DFT results

When CoIrRu₂ (space group P3m1) is calculated with MACE-MPA-0 (machine-learned potential), the mean atomic volume is 13.4 Å³/atom.
When ordered Hf₁.₅Zr₁.₅AlN (space group Amm2) (under biaxial strain of +3.6% in the (100) plane) is calculated with DFT (PBEsol), the a-axis length is 8.671 angstrom, the b-axis length is 3.430 angstrom, the length of lattice vector c is 11.78 angstrom, the mass density is 8.449 g/cm3, the nearest-neighbor distance averaged over all atoms is 2.384 angstrom and the minimum first-shell distance around N is 2.222 angstrom.
When Heusler Ru₂MnSi (space group Fm3̄m) is calculated with MACE-MPA-0 (machine-learned potential) (remark: not the ground state), the enthalpy of formation is -0.48 eV/atom.
When K2Ge2CS (space group P3m1) is calculated with SevenNet-l3i5 (machine-learned potential), the mean atomic volume is 21.5 Å³/atom.